Simulation summary

r2SCAN on r2SCAN+rVV10 geometries gives a Si atom (in H3OSi; bonded to 2 H and O, and to 3 Cu of the surface) of reacted SiH3(OH) (split into H3OSi (on Cu) and H (on Cu)) on uncovered (111) face of copper (coverage 1.14 per nm²) (remark: other products may be lower) a Bader charge on Si in the ground state of 2.01 e, a Bader atomic charge q(Si) in the core-hole final state, hole charge counted of 1.28 e and a number of electrons gained by the adsorbate on core-hole formation from Bader analysis, which overestimates the charge transfer of 0.98.